LC-ωPBE predicts that Ge DB with Ge_2O backbonding near the SiO2/Ge(001) interface (0.6 Å into the Ge from interface 1, total charge 0, reaction: Ge• + HCl → Ge-Cl + H) (remark: one path at one site in one model; the released atom ends up bonded, not free; an end point may not be fully relaxed; may include a change elsewhere in the stack; not checked against measurements) has a formation energy of the final state from the neutral dangling bond and gas-phase HCl of 0.99 eV.